Formula & Space group & Functional & Remark & Mixing energy relative to Cs$_2$GeCl$_3$Br and Rb$_2$GeCl$_3$Br in the I4mm structure [meV per atom] \\
\hline
CsRbGeCl$_3$Br & Amm2 & N12-SX & doubtful: it includes the strain energy of another functional's geometry & 2.116 \\
Cs$_3$RbGe$_2$Cl$_6$Br$_2$ & Amm2 & N12-SX & doubtful: it includes the strain energy of another functional's geometry & -1.360 \\